Simulation summary

Q: What does rev-vdW-DF2 give for the reaction (CH3)3CNH2* + O* → (CH3)3CNH* + OH* on Mo(110)?
A: The N-H distance in the transition state (breaking bond) is 1.75 Å, the H-O distance in the transition state (forming bond) is 1.04 Å, the magnitude of the transition state's imaginary frequency (rigid slab) is 139 cm-1, the net Bader charge on the adsorbate in the transition state is -1.12 e and the zero-point correction to the forward barrier is -0.12 eV.

Task: estimate the rev-vdW-DF2 result for the reaction Mo(NH2)Br* → Mo(NH)Br* + H* on Mo/N-terminated β-Mo2N(001).
Answer: N-H distance in the transition state (breaking bond) 1.43 Å, magnitude of the transition state's imaginary frequency (rigid slab) 1336 cm-1, net Bader charge on the adsorbate in the transition state -0.65 e and zero-point correction to the forward barrier -0.21 eV

Task: estimate the rev-vdW-DF2 result for CHNH* → HCN* + H* on the Si-terminated tetragonal MoSi$_2$(112) surface.
Answer: N-H distance in the transition state (breaking bond) 1.50 Å, magnitude of the transition state's imaginary frequency (rigid slab) 1249 cm-1, net Bader charge on the adsorbate in the transition state -1.42 e and zero-point correction to the forward barrier -0.17 eV

Task: estimate the rev-vdW-DF2 result for *CHNH$_2$ → *CHNH + *H on the Si/Ti-terminated Ti$_5$Si$_3$(0001) facet (remark: the program warned about an electronic state).
Answer: N-H distance in the transition state (breaking bond) 1.15 Å, magnitude of the transition state's imaginary frequency (rigid slab) 281 cm-1, net Bader charge on the adsorbate in the transition state -1.26 e and zero-point correction to the forward barrier -0.12 eV

Task: estimate the rev-vdW-DF2 result for the reaction Ti(N(CH3)2)(NH3)* → Ti(N(CH3)2)(NH2)* + H* on N/Ti-terminated TiN(100) (remark: the barrier may be too low, as DFT didn't follow the whole path).
Answer: N-H distance in the transition state (breaking bond) 1.32 Å, magnitude of the transition state's imaginary frequency (rigid slab) 1177 cm-1, net Bader charge on the adsorbate in the transition state 0.24 e and zero-point correction to the forward barrier -0.16 eV

Task: estimate the rev-vdW-DF2 result for CHNH* → HCN* + H* on Ir(111).
Answer: N-H distance in the transition state (breaking bond) 1.41 Å, magnitude of the transition state's imaginary frequency (rigid slab) 1431 cm-1, net Bader charge on the adsorbate in the transition state -0.35 e and zero-point correction to the forward barrier -0.22 eV

Task: estimate the rev-vdW-DF2 result for the reaction CH3NH* → CH3N* + H* on Al/Rh-terminated RhAl(110).
Answer: N-H distance in the transition state (breaking bond) 1.38 Å, magnitude of the transition state's imaginary frequency (rigid slab) 1168 cm-1, net Bader charge on the adsorbate in the transition state -1.03 e and zero-point correction to the forward barrier -0.21 eV

Q: What does rev-vdW-DF2 give for NH$_3$* → NH$_2$* + H* on Ru(10$\bar{1}$5)?
A: The N-H distance in the transition state (breaking bond) is 1.43 Å, the magnitude of the transition state's imaginary frequency (rigid slab) is 1167 cm-1, the net Bader charge on the adsorbate in the transition state is -0.13 e and the zero-point correction to the forward barrier is -0.17 eV.